Calculated properties

O vacancy close to the Si(001)/HfO2 interface, 5.2 Å into the amorphous HfO2 from interface 2, the lower (001) face of Si against HfO2, at a site bonded to 3 Hf, Fermi level at the VBM of Si, against O2 molecules
functional: HSE06
remark: one site in one model; the defect moves or rebonds away from this site; a nearby site is lower; a lower structure may be missing; not checked against measurements
defect formation energy E_f for q = +2: 3.08 eV

fcc Rh(111)/O/fcc Rh(111) junction with 14.2 O atoms per nm², bottom-up stacking order, aligned close-packed rows, the two electrodes twinned with respect to each other
functional: r²SCAN
remark: an idealized interface; a lower structure may exist
Q_Bader/A of the O: -11.7 e/nm²

manganese impurity at a Σ13 (320)/[001] symmetric tilt grain boundary in face-centered cubic copper, 1.45 at/nm² of solute
functional: r²SCAN
remark: this method missed its lab check
lowest segregation energy E_seg,min with respect to the most stable solute site in bulk Cu (negative if bound): -0.43 eV

bare Mo(110), reaction Mo(PhEt)2 → C16H19Mo* + H* (by C-H scission; Mo(PhEt)2 = bis(ethylbenzene)molybdenum) at a full inhibitor layer of aniline (bound by aniline → C6H6N* + ½ H2; 2.6 per nm²), less one molecule per cell,, 1.54 nm² cell
functional: r2SCAN+rVV10
remark: not checked against measurements; a spectator ligand has slipped on or left its metal; a structure isn't fully relaxed
transition-state energy relative to the separated reactants: -1.43 eV
transition-state destabilization by the inhibitor (positive if raised), inhibited minus uninhibited surface at their respective best sites: 2.10 eV
reaction energy to the adsorbed products, relative to the separated reactants: -2.54 eV

CCHCHCHCC* on Ru(0001)
functional: rev-vdW-DF2
smallest bond length between C of the adsorbate and Ru of the surface: 1.97 Å
longest C-C bond length in the adsorbate: 1.45 Å
intramolecular C–H bond length of the adsorbed species: 1.09 Å

Al3 Sc1 in Pm-3m, vacancy-mediated Ir diffusion, on the Al sublattice, in a pair with one Al vacancy
functional: PBEsol on r2SCAN geometries
remark: the same calculation in r2SCAN missed its lab check
diffusion activation energy at constant vacancy concentration: 2.00 eV

amorphous SiO2 film on a β-Ga2O3(001) substrate, Ga atom (bonded to 4 O at 1.82 to 1.89 Å; 4.6 Å into the β-Ga2O3 from the interface) in a stack
functional: r2SCAN ΔSCF on HSE06 geometries
remark: atoms' shifts narrowly missed their lab check; one small model of the interface
Ga 2p core-level shift relative to the mean binding energy inside the β-Ga2O3: 0.26 eV

Si-N bond breaking by acid hydrolysis (H3O⁺, aqueous) in the Si(NH2)3-NHCH3 cluster model of SiCN, 3 additional explicit H₂O, etchant at 1 mol L⁻¹, associative reaction path
functional: B3LYP-D4/C-PCM
remark: this method missed its lab check; probably overstates the barrier, as another protonated group would leave first; ωB97M-V's Si-N barriers are far below those from measured etch rates
ΔG at 25 °C from the lower to the upper of the two points defining the ωB97M-V barrier: 28.9 kJ/mol

asymmetric Σ3 [1-10] tilt boundary of a (33-2)/(-1 -1 14) bicrystal of bcc Ta
functional: PBEsol+SOC + Landauer transport
remark: the same calculation in r2SCAN missed its lab check
specific resistance (resistance × area): 0.518 fΩ m²
mean electron reflection probability for incidence from the (33-2) grain: 47.2 %
mean electron reflection probability for incidence from the (-1 -1 14) grain: 48.8 %
Landauer conductance per unit area: 0.9262 ×10¹⁵ S/m²

the aqueous cleavage of the Si-O bond of Si(OH)2(O⁻)-OSiH3 (a cluster model of SiO2 in an alkali) by H3PO4, 3 further explicit waters, etchant at 1 mol/L, associative path
functional: LC-ωPBE-D3(BJ)/SMD//B3LYP-D4
remark: this method missed its lab check
activation free energy at 25 °C (largest rise from the reactants or any earlier minimum): 63.2 kJ/mol
per-bond log10 TST rate (rate in s⁻¹) for 1 M etchant at T = 25 °C: 1.7

reaction in water of the OH⁻ anion with the silicon nitride model compound Si(NH2)3-NHSi(NH2)3 to break the Si–N bond, 3 additional explicit H₂O, etchant at 1 mol L⁻¹, associative reaction path
functional: ωB97M-V/SMD//B3LYP-D4
remark: this method missed its lab check; in ωB97M-V/SMD it lies below a neighboring minimum, so is no barrier from that side
Gibbs free energy of the second transition state (H transfer) relative to the separated reactants at 25 °C: 44.0 kJ/mol

PtSbSe in P213, r2SCAN structure
functional: HSE06 + Boltzmann transport with a constant mean free path
remark: not checked against measurements
[ρ(B) − ρ(0)]/ρ(0) (orbital, B ⊥ J, mean of three axes, Bλ = 100 T nm): 1.6 %
[ρ(B) − ρ(0)]/ρ(0) (orbital, B ⊥ J, mean of three axes, Bλ = 1000 T nm): 49 %
longitudinal orbital MR (three-axis average, field × mean free path = 100 T nm): 0.68 %
longitudinal orbital MR (three-axis average, field × mean free path = 1000 T nm): 23 %

W(110) (bare) against a-Si3N4 terminated by NH2 at 4.3 per nm² and NH at 4.3 per nm², initial uptake of Mo(CO)6 after the inhibitor 1,2,4-triazole (100 Pa; a layer with a one-molecule gap in each cell wherever it stays), precursor pressure of 10 Pa
functional: transition-state theory on r2SCAN+rVV10 (no better than guessing on published processes)
remark: this method missed its lab check on sticking probabilities; first steps on ideal surfaces, not a film's selectivity; one patch of a glass that a learned potential made; the slab has a lower form; this approach missed its lab check on selectivity; uptake on W(110) may be too high
log10[uptake rate on W(110) / uptake rate on Si3N4] at 150 °C: 11.8
log10[uptake rate on W(110) / uptake rate on Si3N4] at 250 °C: 10.3
log10[uptake rate on W(110) / uptake rate on Si3N4] at 350 °C: 9.3

O at an interstitial site in amorphous InGaZnO4 formed by cooling at 3 K/ps, at a site where it rests at charge 0 as a peroxide ion, with O bonded to Ga at 2.04 Å, Zn at 2.13 Å, In at 2.27 Å, and O bonded to In at 2.16 Å, In at 2.20 Å, Fermi level at the conduction band minimum, against ½O2
functional: r²SCAN
remark: a learned potential made the glass; not checked against measurements, and a related check on crystals missed; one site in one model; includes a lasting rearrangement of the glass
E^f (q = 0): 0.49 eV

a free-standing (100) film of 10 cation layers cut from rutile (P42/mnm) TiO2, bare
functional: r2SCAN+rVV10
remark: not checked against measurements
absolute in-plane polar displacement of the cations with respect to the anions at mid-film: 0.055 Å
magnitude of the out-of-plane cation off-centering relative to the anions at the slab center: 0.000 Å

BPSG oxide with atomic ratios B/Si = 3/14 and P/Si = 2/14 (simulation cell Si28B6P4O75), reaction P=O + NH3 → P(NH2)-OH of one molecule with one P=O bond, for one 1.45 Å bond taken as typical, with the attacked P fourfold coordinated by O at 1.45, 1.57, 1.57 and 1.60 Å and the doubly bonded O 1-fold coordinated by P
functional: rev-vdW-DF2 on r2SCAN+rVV10 geometries
remark: the same calculation in r2SCAN+rVV10 missed its lab check on reaction energies; the glass is a bond-switching model
reaction energy relative to the gas-phase molecule and the pristine glass (negative = exothermic): 0.76 eV